Computed values

I-42m Cu2ZnGeSe4(001) on Cm InGa3N4(010) [wurtzite (11-20)] by r2SCAN+rVV10 with HSE06 band edges -> valence band discontinuity ΔE_v (positive if higher in Cu₂ZnGeSe₄) 0.540 eV, conduction band discontinuity ΔE_c (positive if higher in Cu₂ZnGeSe₄) -0.852 eV
P2/c Lu2WO6(001) on P43212 ZnP2(001), fit 2 by r2SCAN+rVV10 with HSE06 band edges -> valence band discontinuity ΔE_v (positive if higher in Lu₂WO₆) -2.85 eV, conduction band discontinuity ΔE_c (positive if higher in Lu₂WO₆) -0.235 eV